gaseous HfF3Cl, name: chlorotrifluorohafnium by binary-encounter-Bethe (BEB) theory on G0W0 levels//ωB97X-D3(BJ) (remark: not checked against measurements) → total electron-impact ionization cross section at 200 eV 8.77 Å², total electron-impact ionization cross section at 500 eV 5.56 Å², total electron-impact ionization cross section at 1000 eV 3.48 Å²